With DFT-r2SCAN, we obtain for Cs3Sr(BO3)2 (space group P-3m1) a magnetisation of 0.050 T and a spin polarisation at Fermi level of -100 %.